Computed values

revTPSS run on potassium bismuth titanium oxide (KBiTi₂O₆) [R3] finished: median energy of optical transitions = 5.638 eV
r²SCAN run on strontium silver fluoride (SrAg₂F₈) [I422] finished: median energy of optical transitions = 4.838 eV
PBEsol run on PbZrS3 [Pm-3m] finished: median energy of optical transitions = 2.515 eV, isotropic Poisson ratio (VRH) = 0.339, speed of sound (longitudinal, polycrystalline) = 4.714 km s⁻¹, aggregate shear-wave velocity VS = 2.327 km s⁻¹, Debye temperature from elastic wave velocities = 269.3 K
vdW-DF2 run on SrGeP2O8 [C2/m], +2.4% biaxial strain in the (001) plane finished: median energy of optical transitions = 10.42 eV, energy difference ΔE with respect to the unstrained lattice = 8.787 meV/atom, half-trace of the in-plane stress tensor (compression negative) = 4.633 GPa
r2SCAN+D3(BJ) run on lutetium indium sulfide (LuInS₃) [Cmc2₁], at the lattice parameters of ScInS₃ finished: median energy of optical transitions = 6.164 eV
r²SCAN run on thallium tungsten oxide (Tl₆WO₁₂) [R3̄], shear strain of +6.75% between the [112̄0] and [0001] directions finished: median energy of optical transitions = 4.609 eV, energy difference ΔE with respect to the unstrained lattice = 9.647 meV/atom, shear stress = 3.346 GPa
G0W0+BSE run on Al₂SeSCl₂ [Pm], +1.2% strain applied along the [010] axis finished: median energy of optical transitions = 8.696 eV
mBJ run on Li8TeSe3O16 [P2] finished: median energy of optical transitions = 11.76 eV